First-principles data

Cu2SnS3 (010) surface (space group Imm2, no. 44), 17.1 Å film by r2SCAN+SOC (remark: doubtful: the gap is so narrow that the bands may be crossed or inverted) => computed min. direct gap 0.028 eV